Relaxed structures from a DFT study of Sc on Zr's site next to Ta on Zr's site in ZrO2 (P21/c)

They can include metastable forms, forms that only their symmetry keeps from distorting, and reference structures, such as a clean host or a free molecule. Many lattices were held, and may come from another functional. Learned potentials proposed many of the starting structures, and made any amorphous part.

A supercell with the defect (192 O, 1 Sc, 1 Ta and 94 Zr atoms), relaxed in r2SCAN:
288
Lattice="12.0302 0 -10.5408 -14.5985 -5.2249 -5.2313 -8.5834 10.4497 -10.5017" pbc="T T T"
Zr -10.245 5.438 -24.75
O -6.671 6.565 -23.77
O -11.343 3.876 -23.526
O -9.491 6.099 -22.831
O -4.343 6.097 -22.841
Zr -7.763 5 -22.55
Zr -12.916 5.005 -22.536
Zr -5.528 7.618 -22.13
O -8.95 3.485 -21.83
O -7.101 1.266 -21.134
O -7.103 6.493 -21.139
O -1.947 6.492 -21.148
O -11.769 3.954 -20.899
O -6.62 3.953 -20.908
O -1.466 9.18 -20.916
O -9.912 1.721 -20.214
O -4.767 1.733 -20.217
O -9.928 6.964 -20.202
O -4.771 6.963 -20.214
O 0.385 6.959 -20.223
Zr -13.353 2.829 -19.91
Zr -8.194 2.835 -19.912
Zr -3.039 2.833 -19.926
Zr -3.042 8.056 -19.926
Zr 2.111 8.062 -19.938
Zr -5.952 0.222 -19.492
Zr -16.267 5.444 -19.475
Zr -11.111 5.444 -19.486
Zr -5.958 5.446 -19.499
Zr -0.804 5.444 -19.509
O -14.536 4.35 -19.193
O -9.383 4.347 -19.201
O -4.228 4.346 -19.215
O 0.926 9.576 -19.223
O -7.53 1.345 -18.507
O -2.378 1.344 -18.519
O -12.683 6.581 -18.499
O -7.533 6.571 -18.509
O -2.376 6.568 -18.519
O 2.785 6.563 -18.535
O -7.048 -1.344 -18.279
O -17.358 3.894 -18.253
O -12.207 3.884 -18.268
O -7.05 3.885 -18.275
O -1.897 3.882 -18.286
O -1.898 9.106 -18.286
O -10.35 0.878 -17.576
O -5.196 0.883 -17.588
O -0.047 0.879 -17.595
O -15.507 6.11 -17.563
O -10.357 6.101 -17.57
O -5.199 6.106 -17.591
O -0.044 6.101 -17.597
O 5.121 6.091 -17.631
Zr -8.623 -0.219 -17.285
Zr -3.47 -0.218 -17.292
Zr -18.935 5.003 -17.265
Zr -13.785 5.002 -17.274
Zr -8.623 5.008 -17.28
Zr -3.473 5.005 -17.294
Zr 1.678 5.003 -17.304
Zr -11.538 2.395 -16.86
Zr -6.385 2.397 -16.862
Zr -1.24 2.393 -16.874
Zr -11.544 7.622 -16.861
Zr -6.386 7.618 -16.869
Zr -1.234 7.613 -16.874
Zr 3.925 7.613 -16.89
O -4.661 -1.733 -16.578
O -14.971 3.497 -16.555
O -9.812 3.49 -16.574
O -4.665 3.501 -16.573
O 0.493 3.49 -16.591
O -4.658 8.716 -16.586
O 0.497 8.713 -16.595
O -2.809 -3.957 -15.888
O -13.109 1.27 -15.869
O -7.963 1.268 -15.878
O -2.807 1.266 -15.886
O 2.347 1.268 -15.899
O -13.12 6.496 -15.869
O -7.961 6.498 -15.879
O -2.81 6.492 -15.889
O 2.351 6.493 -15.904
O -2.328 -1.272 -15.655
O -2.332 3.954 -15.654
O 2.823 3.954 -15.665
O -7.485 9.183 -15.651
O -2.325 9.179 -15.654
O -7.48 -1.27 -15.647
O -17.787 3.954 -15.625
O -12.631 3.957 -15.638
O -7.486 3.953 -15.644
O -5.633 -3.49 -14.952
O -0.477 -3.492 -14.96
O -5.624 1.718 -14.962
O -0.475 1.73 -14.967
O 4.68 1.732 -14.974
O -5.62 6.951 -14.966
O -0.473 6.952 -14.97
O -15.913 1.715 -14.937
O -10.782 1.735 -14.944
O -15.939 6.963 -14.932
O -10.789 6.963 -14.946
Zr -9.055 -2.393 -14.655
Zr -3.902 -2.395 -14.664
Zr 1.249 -2.393 -14.674
Zr -14.207 2.831 -14.652
Zr -9.053 2.831 -14.656
Zr 1.245 2.833 -14.672
Zr 6.403 2.833 -14.685
Zr -9.053 8.051 -14.658
Zr -3.897 8.052 -14.66
Zr -19.353 2.814 -14.646
Zr -3.908 2.851 -14.642
Zr 3.488 0.218 -14.257
Zr 3.489 5.442 -14.257
Zr -11.968 0.219 -14.229
Zr -6.817 0.221 -14.241
Zr -1.669 0.224 -14.248
Zr -17.125 5.441 -14.22
Zr -11.971 5.444 -14.23
Zr -6.797 5.443 -14.221
Zr -1.682 5.439 -14.23
O 0.061 -0.876 -13.962
O 0.063 4.342 -13.954
O 5.217 4.341 -13.966
O -10.237 -0.874 -13.939
O -5.093 -0.884 -13.943
O -20.554 4.331 -13.918
O -15.396 4.345 -13.93
O -10.242 4.347 -13.941
O -5.121 4.305 -13.93
O -5.095 9.568 -13.949
O -3.237 -3.884 -13.257
O -3.248 1.339 -13.251
O 1.915 1.344 -13.269
O 7.07 1.342 -13.285
O -3.226 6.586 -13.262
O 1.92 6.569 -13.272
O -13.54 1.34 -13.236
O -8.388 1.344 -13.248
O -13.548 6.567 -13.238
O -8.413 6.565 -13.249
O -13.065 -1.342 -13.006
O -7.911 -1.344 -13.013
O -2.759 -1.344 -13.026
O 2.392 -1.342 -13.036
O -18.217 3.873 -13
O -13.063 3.88 -13.006
O -7.91 3.875 -13.005
O -2.741 3.883 -13.017
O 2.397 3.881 -13.034
O -7.911 9.102 -13.02
O 9.399 0.874 -12.353
O -6.062 -4.347 -12.32
O -16.374 0.875 -12.309
O -11.202 0.884 -12.312
O -6.059 0.887 -12.323
O -0.912 0.896 -12.339
O 4.244 0.875 -12.34
O -11.218 6.099 -12.311
O -6.078 6.113 -12.336
O -0.89 6.12 -12.341
Zr 5.973 -0.22 -12.056
Sc -4.347 5.035 -12.062
Zr -14.639 -0.219 -12.019
Zr -9.475 -0.213 -12.026
Zr -4.337 -0.214 -12.037
Zr 0.812 -0.212 -12.048
Zr -14.64 5.004 -12.017
Zr -9.486 5.007 -12.03
Zr 0.819 5.008 -12.047
Zr -7.249 -2.833 -11.606
Zr -2.095 -2.832 -11.62
Zr -17.554 2.393 -11.588
Zr -12.4 2.393 -11.6
Zr -7.221 2.412 -11.608
Zr -2.116 2.414 -11.627
Zr 3.059 2.394 -11.627
Zr 8.213 2.392 -11.638
Zr -12.403 7.617 -11.597
Zr -7.239 7.601 -11.618
Zr -2.11 7.601 -11.617
O -10.671 -1.731 -11.315
O -5.526 -1.728 -11.316
O -0.372 -1.73 -11.331
O 4.789 -1.739 -11.346
O -15.825 3.485 -11.304
O -10.666 3.488 -11.308
O -0.389 3.515 -11.315
O 4.788 3.49 -11.339
O -10.674 8.712 -11.312
O -5.523 8.718 -11.312
O -5.484 3.464 -11.228
O -8.825 -3.956 -10.615
O -3.673 -3.951 -10.627
O -13.972 1.269 -10.608
O -8.761 1.281 -10.606
O -3.717 1.305 -10.614
O 1.483 1.271 -10.64
O 6.636 1.269 -10.649
O -8.823 6.488 -10.611
O -3.642 6.481 -10.606
O -13.501 -1.27 -10.377
O -8.343 -1.262 -10.383
O -3.193 -1.251 -10.403
O 1.961 -1.268 -10.406
O -13.493 3.954 -10.375
O -8.328 3.954 -10.38
O 1.961 3.954 -10.405
O -8.346 9.179 -10.382
O -3.224 3.879 -10.303
O -11.649 -3.488 -9.684
O -6.493 -3.486 -9.689
O -11.633 1.724 -9.687
O -6.394 1.746 -9.664
O -1.331 1.714 -9.723
O 3.812 1.739 -9.708
O -6.475 6.921 -9.701
Zr -15.072 -2.394 -9.384
Zr -9.918 -2.39 -9.399
Zr -4.764 -2.391 -9.409
Zr 0.385 -2.39 -9.415
Zr -9.916 2.833 -9.395
Zr 0.384 2.832 -9.42
Ta -4.771 2.873 -9.424
Zr -12.834 0.219 -8.967
Zr -7.671 0.221 -8.97
Zr -2.532 0.235 -9.004
Zr 2.625 0.22 -8.998
Zr 7.778 0.219 -9.006
Zr -7.695 5.448 -8.989
Zr -2.529 5.448 -8.996
O -16.259 -0.88 -8.667
O -11.104 -0.878 -8.68
O -5.957 -0.878 -8.688
O -0.809 -0.874 -8.703
O 4.356 -0.873 -8.716
O -11.101 4.345 -8.681
O -5.933 4.258 -8.706
O -0.811 4.328 -8.686
O -4.141 1.422 -8.068
O -9.258 -3.871 -7.984
O -9.251 1.346 -7.99
O 1.047 1.344 -8.007
O 6.206 1.344 -8.016
O -4.108 6.553 -7.989
O -8.763 -1.329 -7.76
O -3.629 -1.318 -7.767
O 1.524 -1.34 -7.776
O -8.768 3.883 -7.756
O -3.665 3.866 -7.79
O -13.926 -1.343 -7.745
O -12.08 -4.347 -7.053
O -6.922 0.888 -7.066
O -1.803 0.879 -7.084
O 3.381 0.876 -7.082
Zr -10.351 -0.218 -6.765
Zr -5.206 -0.222 -6.774
Zr -0.049 -0.218 -6.789
Zr 5.111 -0.222 -6.794
Zr -5.188 5.01 -6.755
Zr -2.958 2.401 -6.36
Zr 2.197 2.394 -6.369
Zr -13.266 -2.833 -6.337
Zr -8.115 -2.83 -6.347
Zr -8.115 2.398 -6.342
O -11.535 -1.736 -6.051
O -6.386 -1.724 -6.059
O -1.235 -1.729 -6.074
O -6.392 3.507 -6.052
O -1.242 3.499 -6.065
O -9.685 -3.956 -5.356
O -4.529 1.273 -5.39
O 0.613 1.271 -5.381
O -9.206 -1.269 -5.126
O -4.055 -1.268 -5.135
O -4.048 3.958 -5.141
O -2.204 1.735 -4.448
Zr -5.625 -2.395 -4.142
Zr -3.384 0.217 -3.73
Zr 1.764 0.217 -3.738
O -6.811 -0.875 -3.432
O -1.658 -0.877 -3.442
O 0.188 1.343 -2.747
O -4.481 -1.346 -2.505
Zr -0.899 -0.223 -1.524

A supercell with the defect (192 O, 1 Ta and 95 Zr atoms, charge +1), relaxed in r2SCAN:
288
Lattice="12.0302 0 -10.5408 -14.5985 -5.2249 -5.2313 -8.5834 10.4497 -10.5017" pbc="T T T"
Zr -10.253 5.445 -24.748
O -6.671 6.566 -23.769
O -11.343 3.882 -23.53
O -9.494 6.101 -22.834
O -4.342 6.096 -22.846
Zr -12.918 5.008 -22.538
Zr -7.763 5.009 -22.542
Zr -5.523 7.617 -22.131
O -8.951 3.492 -21.831
O -7.099 1.27 -21.149
O -7.102 6.496 -21.137
O -1.946 6.492 -21.148
O -11.772 3.958 -20.898
O -6.619 3.957 -20.906
O -1.465 9.181 -20.917
O -9.921 1.733 -20.206
O -4.769 1.735 -20.218
O -9.925 6.965 -20.202
O -4.768 6.958 -20.215
O 0.386 6.957 -20.223
Zr -13.344 2.832 -19.909
Zr -8.195 2.833 -19.919
Zr -3.042 2.831 -19.924
Zr -3.042 8.057 -19.928
Zr 2.111 8.055 -19.936
Zr -5.956 0.22 -19.503
Zr -16.261 5.443 -19.483
Zr -11.111 5.446 -19.489
Zr -5.956 5.445 -19.498
Zr -0.805 5.444 -19.506
O -14.536 4.344 -19.193
O -9.381 4.349 -19.203
O -4.231 4.342 -19.203
O 0.927 9.575 -19.224
O -7.53 1.343 -18.512
O -2.376 1.344 -18.518
O -12.688 6.569 -18.496
O -7.533 6.568 -18.506
O -2.38 6.57 -18.516
O 2.777 6.567 -18.529
O -7.048 -1.343 -18.279
O -17.36 3.857 -18.267
O -12.204 3.88 -18.267
O -7.051 3.882 -18.275
O -1.901 3.884 -18.275
O -1.897 9.109 -18.288
O -10.354 0.877 -17.573
O -5.195 0.889 -17.585
O -0.044 0.879 -17.594
O -15.511 6.095 -17.562
O -10.357 6.099 -17.572
O -5.198 6.109 -17.585
O -0.048 6.104 -17.593
O 5.114 6.108 -17.611
Zr -8.624 -0.22 -17.289
Zr -3.471 -0.22 -17.299
Zr -18.931 5.004 -17.272
Zr -13.78 5.004 -17.277
Zr -8.628 5.008 -17.289
Zr -3.474 5.01 -17.292
Zr 1.68 5.007 -17.304
Zr -11.542 2.392 -16.861
Zr -6.389 2.394 -16.874
Zr -1.231 2.391 -16.877
Zr -11.54 7.618 -16.856
Zr -6.391 7.619 -16.871
Zr -1.234 7.623 -16.882
Zr 3.92 7.62 -16.889
O -4.659 -1.733 -16.581
O -14.976 3.484 -16.565
O -9.807 3.487 -16.572
O -4.674 3.515 -16.552
O 0.489 3.496 -16.585
O -4.662 8.713 -16.575
O 0.495 8.715 -16.592
O -2.81 -3.962 -15.884
O -13.121 1.27 -15.869
O -7.956 1.273 -15.878
O -2.814 1.273 -15.886
O 2.346 1.268 -15.9
O -13.111 6.492 -15.865
O -7.962 6.491 -15.874
O -2.808 6.494 -15.882
O 2.345 6.495 -15.898
O -2.326 -1.269 -15.657
O 2.822 3.956 -15.665
O -2.33 9.179 -15.658
O -7.48 -1.266 -15.647
O -17.796 3.929 -15.629
O -2.333 3.949 -15.628
O -12.643 3.952 -15.636
O -7.472 3.96 -15.639
O -7.479 9.178 -15.645
O -5.633 -3.485 -14.95
O -0.477 -3.494 -14.961
O -5.628 1.743 -14.953
O -0.476 1.728 -14.965
O 4.677 1.735 -14.974
O -5.629 6.944 -14.952
O -0.477 6.954 -14.966
O -15.975 1.737 -14.944
O -10.785 1.737 -14.945
O -15.939 6.959 -14.93
O -10.774 6.954 -14.941
Zr -9.056 -2.393 -14.658
Zr -3.904 -2.392 -14.667
Zr 1.252 -2.397 -14.676
Zr -9.058 2.832 -14.66
Zr -3.903 2.818 -14.668
Zr 1.251 2.828 -14.676
Zr 6.406 2.831 -14.685
Zr -9.052 8.056 -14.656
Zr -3.91 8.051 -14.67
Zr -19.378 2.839 -14.632
Zr -14.217 2.83 -14.65
Zr 3.491 0.217 -14.259
Zr 3.491 5.443 -14.259
Zr -1.66 5.452 -14.251
Zr -11.973 0.221 -14.23
Zr -6.819 0.22 -14.24
Zr -1.659 0.214 -14.249
Zr -17.126 5.439 -14.219
Zr -11.972 5.443 -14.228
Zr -6.818 5.438 -14.246
O 0.067 -0.88 -13.961
O 5.216 4.345 -13.969
O -10.242 -0.874 -13.942
O -5.09 -0.869 -13.949
O -20.555 4.338 -13.919
O -15.399 4.342 -13.934
O 0.04 4.327 -13.948
O -10.234 4.351 -13.941
O -5.059 4.37 -13.881
O -5.094 9.563 -13.949
O -3.24 -3.877 -13.257
O 1.915 1.342 -13.268
O 7.068 1.343 -13.276
O -3.222 1.363 -13.258
O 1.912 6.566 -13.269
O -13.554 1.343 -13.242
O -8.39 1.35 -13.243
O -3.289 6.518 -13.241
O -13.544 6.565 -13.236
O -8.333 6.561 -13.235
O -13.068 -1.341 -13.009
O -7.908 -1.334 -13.016
O -2.761 -1.336 -13.025
O 2.398 -1.346 -13.038
O -18.224 3.882 -12.996
O -13.066 3.881 -13.008
O -7.897 3.886 -13.014
O -2.824 3.926 -12.962
O 2.387 3.882 -13.037
O -7.912 9.1 -13.014
O -6.062 -4.344 -12.321
O -16.369 0.878 -12.308
O -11.217 0.881 -12.316
O -6.04 0.922 -12.337
O -0.902 0.88 -12.33
O 4.242 0.873 -12.339
O 9.398 0.873 -12.35
O -11.205 6.108 -12.317
O -5.963 6.082 -12.299
O -0.908 6.116 -12.348
Zr 5.974 -0.219 -12.055
Zr -14.639 -0.219 -12.013
Zr -9.493 -0.223 -12.027
Zr -4.333 -0.217 -12.035
Zr 0.828 -0.222 -12.045
Zr -14.64 5.006 -12.015
Zr -9.489 5.004 -12.022
Ta -4.341 4.988 -12.035
Zr 0.821 5.006 -12.048
Zr -7.251 -2.83 -11.608
Zr -2.094 -2.829 -11.618
Zr -17.554 2.396 -11.592
Zr -12.405 2.394 -11.598
Zr -7.266 2.392 -11.62
Zr -2.083 2.383 -11.609
Zr 3.059 2.393 -11.628
Zr 8.211 2.393 -11.638
Zr -12.402 7.619 -11.597
Zr -7.243 7.623 -11.597
Zr -2.101 7.612 -11.627
O -5.495 3.583 -11.352
O -10.674 -1.737 -11.312
O -5.527 -1.719 -11.32
O -0.366 -1.734 -11.332
O 4.789 -1.74 -11.345
O -15.827 3.49 -11.3
O -10.673 3.493 -11.31
O -0.383 3.509 -11.319
O 4.787 3.488 -11.343
O -10.67 8.712 -11.31
O -5.525 8.713 -11.319
O -3.718 6.417 -10.697
O -8.823 -3.955 -10.616
O -3.672 -3.951 -10.627
O -13.975 1.269 -10.608
O -8.813 1.275 -10.627
O -3.673 1.283 -10.63
O 1.478 1.273 -10.636
O 6.635 1.27 -10.645
O -8.819 6.49 -10.62
O -13.495 -1.27 -10.377
O -8.345 -1.264 -10.386
O -3.191 -1.262 -10.397
O 1.966 -1.268 -10.407
O -13.497 3.954 -10.373
O -8.336 3.952 -10.389
O -3.23 3.982 -10.432
O 1.961 3.957 -10.408
O -8.329 9.167 -10.391
O -11.646 -3.491 -9.68
O -6.493 -3.488 -9.692
O -11.642 1.732 -9.686
O -6.474 1.748 -9.726
O -1.348 1.745 -9.701
O 3.811 1.74 -9.71
O -6.49 6.948 -9.701
Zr -15.07 -2.393 -9.383
Zr -9.916 -2.394 -9.394
Zr -4.763 -2.393 -9.405
Zr 0.39 -2.393 -9.417
Zr -9.921 2.832 -9.393
Zr -4.754 2.827 -9.39
Zr 0.395 2.833 -9.412
Zr -12.832 0.218 -8.968
Zr -7.672 0.224 -8.982
Zr -2.526 0.215 -8.984
Zr 2.628 0.219 -8.997
Zr 7.779 0.22 -9.007
Zr -7.683 5.439 -8.974
Zr -2.523 5.437 -8.983
O -16.258 -0.875 -8.671
O -11.102 -0.877 -8.682
O -5.948 -0.872 -8.693
O -0.796 -0.871 -8.703
O 4.356 -0.876 -8.71
O -11.107 4.344 -8.678
O -5.955 4.332 -8.69
O -0.808 4.34 -8.696
O -9.256 -3.889 -7.987
O -9.249 1.342 -7.993
O -4.102 1.348 -7.997
O 1.051 1.345 -8.005
O 6.204 1.348 -8.014
O -4.095 6.566 -8.021
O -8.767 -1.344 -7.759
O -3.619 -1.341 -7.765
O 1.533 -1.344 -7.776
O -8.775 3.882 -7.755
O -3.614 3.878 -7.776
O -13.926 -1.344 -7.746
O -6.914 0.891 -7.075
O -1.773 0.874 -7.069
O 3.38 0.874 -7.079
O -12.074 -4.352 -7.05
Zr -10.346 -0.222 -6.767
Zr -5.195 -0.221 -6.772
Zr -0.041 -0.219 -6.783
Zr 5.111 -0.218 -6.794
Zr -5.196 5.005 -6.778
Zr -2.953 2.392 -6.35
Zr 2.195 2.392 -6.365
Zr -13.263 -2.834 -6.336
Zr -8.11 -2.833 -6.346
Zr -8.11 2.395 -6.346
O -11.534 -1.739 -6.053
O -6.382 -1.736 -6.062
O -1.223 -1.739 -6.069
O -6.385 3.498 -6.057
O -1.229 3.492 -6.067
O -9.682 -3.969 -5.356
O -4.531 1.267 -5.366
O 0.619 1.268 -5.374
O -9.204 -1.272 -5.127
O -4.049 -1.272 -5.135
O -4.049 3.956 -5.14
O -2.201 1.737 -4.438
Zr -5.626 -2.395 -4.143
Zr -3.389 0.217 -3.726
Zr 1.764 0.219 -3.735
O -6.808 -0.874 -3.433
O -1.655 -0.878 -3.444
O 0.193 1.342 -2.743
O -4.48 -1.345 -2.505
Zr -0.903 -0.221 -1.525
